Simulation summary

With PBEsol, we obtain for the band of the O-H stretch of hydrogen-bonded OH bonded to two Al and Zn (the higher in wavenumber of 2 such; one mode per cell) at the reacting site after the step O-SiMe3* + ZnEt2 → O-ZnEt* + SiMe3Et (earlier: SiMe3(NMe2) binds at O-H and loses NMe2 as HNMe2) on hydroxylated α-Al2O3(0001), with 15.3 bridging OH per nm² (1.4 nm² cell) (remark: such values missed their lab check in r2SCAN+rVV10; another conformer than in r2SCAN+rVV10; the product may have lower forms) a harmonic frequency of 3393 cm⁻¹.
With rev-vdW-DF2//r2SCAN+rVV10, we obtain for the reaction Sn(SCH3)* + F* + CH3SH(g) → Sn(SCH3)2* + HF(g) at a top Sn atom (originally bonded to 6 F) on (001)-oriented SnF₄ surface (1.65 nm² cell) (remark: not checked against measurements; a state may be metastable) a reaction energy of the ligand uptake step of 0.15 eV.
With RPBE//rev-vdW-DF2, we obtain for the elementary step H₂O₂_ad → 2 OH_ad on Ir(111) with an O precoverage of 9.7 × 10¹⁴ atoms/cm² (1.03 nm² cell) (remark: a structure isn't fully relaxed; the layer rearranges into a higher form than its reference, and a lower one may exist; the search may have missed a lower arrangement of the layer; any barrier to entering the layer is left out) a transition-state energy relative to the gas-phase reactant of 0.58 eV.
With r2SCAN, we obtain for interfacial Ga in the Cu(111)/Ta-TaN(0001) coincidence interface (Ta-terminated TaN, WC structure type) (one solute atom per 0.66 nm², matched at 4:3 surface cells, rotated by 30°, TaN strained by -0.6% and -0.6%) (remark: this method missed its lab check; an idealized interface, with no sites tried inside the TaN; the host has moments that may be an artifact; the conductor would break within itself first) a Rice-Wang embrittlement energy per solute atom, signed negative for embrittlers and positive for cohesion enhancers, solute ending up on the TaN fracture surface of -0.10 eV and a solute-induced change in the work of separation per unit area, with the solute left on the TaN fracture surface of -0.02 J m⁻².
With r2SCAN molecular dynamics, we obtain for the recoil ejection of SiBr from the surface of initially bare Si(100), with buckled dimers (p(2×2)), then modified (added HBr: 0.8 per nm²) (kick along the outward normal to the group SiBr as a whole, which has 3 Si-Si bonds to the surface and whose Si lies 2.09 Å below the highest atom, 1.18 nm² cell at 0 K, one trajectory after a recoil of 17.86 eV) a PE gain (t = 74.77 fs) of 8.12 eV, a PE gain (t = 89.33 fs) of 8.97 eV, a PE gain (t = 102.41 fs) of 9.48 eV and a PE gain (t = 115.61 fs) of 9.80 eV.
Calculations on a Ge vacancy near the interface of SiO2 on Si0.5Ge0.5(001) strained to Si (6.4 Å into the Si0.5Ge0.5 from interface 1, at a site bonded to 2 Ge + 2 Si) with HISS (remark: one site in one model; one charge is only metastable; a nearby site is lower; a lower state of another sort isn't counted; the same calculation in HSE06 missed its lab check) yield a thermodynamic charge transition level ε(+1/0) referenced to the Si₀.₅Ge₀.₅ valence band maximum of -0.14 eV and a thermodynamic charge transition level ε(-2/-3) referenced to the Si₀.₅Ge₀.₅ valence band maximum of 1.23 eV.
Calculations on V_O near the orthorhombic HfO₂(100)/amorphous Al₂O₃ interface (5.9 Å into the orthorhombic HfO2 from interface 1, at a site bonded to 3 Hf, Fermi level at the VBM of orthorhombic HfO2, against O2 molecules) with HSE06 (remark: one site in one model; the defect moves or rebonds away from this site; not checked against measurements) yield a ΔEf, charge state +2 of -2.91 eV.
Calculations on dissolved Re in HfB2 in P6/mmm (rich limits set by the pure elements or spontaneous vacancies, ignoring other compounds) with PBEsol on r2SCAN geometries (remark: the same calculation in r2SCAN missed its lab check; may not be converged with the cell's size; this route is in doubt) yield an equilibrium activation energy Q for diffusion via Hf vacancies in the Hf-rich limit, measured from its lowest-energy site of 10.63 eV and an equilibrium Ea for Hf-vacancy-assisted diffusion from the ground-state site, B-rich of 7.40 eV.